compound; symmetry; case; theory; minimum direct gap from r²SCAN-based G₀W₀ [eV]; difference between the direct and fundamental band gaps (G0W0 from r2SCAN) [eV]; lab value
GeP2 (germanium diphosphide); Pbam, #55; start: r²SCAN; G₀W₀@r²SCAN; 2.03; 0.00; -
Ba4Sb2O; I4mm, #107; start: r²SCAN; G₀W₀@r²SCAN; 1.53; 0.00; -
Cs2AsF5; Cm, #8; -; G₀W₀@r²SCAN; 8.10; 0.14; -
Li4TiO4 (lithium orthotitanate); Cmcm, #63; -; G₀W₀@r²SCAN; 7.86; 0.00; -
TlSbTe2 (thallium antimony ditelluride); P-1, #2; start: r²SCAN; G₀W₀@r²SCAN; 0.93; 0.10; -
K2NaAlAs2; Ibam; -; G₀W₀@r²SCAN; 2.55; 0.23; -
γ-magnesium orthogermanate; -; -; G₀W₀@r²SCAN; 6.53; 0.00; Mg2GeO4 (spinel, Fd-3m): optical gap 5.1 eV (film, spectroscopic ellipsometry)
Tl4SnTe3; I4/mcm, #140; start: r²SCAN; G₀W₀@r²SCAN; 0.42; 0.00; -